We ran DFT-HSE06 on Cr4AgZnS8 in F-43m and found that its magnetic moment is 0.79 μB per atom.

When Zn4Sn3SiP8 in C2 ((001) biaxial strain, ε = +1.2%) is calculated with DFT-PBEsol, the orientationally averaged effective hole mass (harmonic average) is 0.177 mₑ, the strain energy is 2.906 meV/atom and the mean in-plane stress σ∥ (positive = tensile) is 1.873 GPa.

We ran PET-OMAD-S (machine-learned potential) on WTi2S6 in C2/m (remark: doubtful: it includes the strain energy of another functional's geometry) and found that its formation energy per atom is -1.09 eV atom⁻¹.

When AgLi2IrH6 in P-3m1 ((0001) biaxial strain, ε = -1%) is calculated with HSEsol, the computed lowest direct band-gap energy E_dir is 3.631 eV.

When ordered Hf0.75Zr0.25Ru in C2/m is calculated with HISS, the computed energy gap is 0.00 eV.

When BaMoAsO6 in P312 is calculated with PBEsol+DMFT, the maximum dynamically screened moment of a d shell in the paramagnetic state is 0.780 μB and the largest equal-time local magnetic moment of any d shell is 1.634 μB.

We ran DFT-r2SCAN on BaMoSe3 in P6_3/mmc and found that its mean atomic volume is 26.3 Å³/atom.

When YCu2AlGa in I4mm is calculated with vdW-DF2, the average DOS within approximately ±0.2 eV of the Fermi level is 0.550 states/eV per atom.

When ZrTeBrI in R3m is calculated with rVV10, the orientationally averaged effective hole mass (harmonic average) is 1.007 mₑ.

When NbTa2W8 in C2/m is calculated with PET-MAD-S 1.6 (machine-learned potential), the G_VRH is 102.0 GPa, the isotropic Young's modulus in the Voigt–Reuss–Hill (VRH) scheme is 262.7 GPa, the Poisson's ratio from the Hill-averaged bulk and shear moduli is 0.288, the polycrystalline longitudinal sound velocity is 4.400 km s⁻¹, the transverse elastic wave velocity in the polycrystal is 2.403 km s⁻¹ and the ΘD (elastic) is 313.7 K.

When Hf3Ti2Se7Te3 in P3m1 is calculated with r2SCAN+rVV10, the average DOS within approximately ±0.4 eV of the Fermi level is 0.304 states/eV per atom.

We ran GLLB-SC on Rb3KCu2Sb2 in Pm (uniaxial strain ∥ [100]: -3.6%) and found that its electron effective mass m* is 0.58 mₑ.